{"compound": "MgCu6O7", "space_group": "C2/m", "method": "MACE-MPA-0 (machine-learned potential)", "lowest optical-branch frequency at the BZ center (negative for an imaginary mode) [cm⁻¹]": -199.7}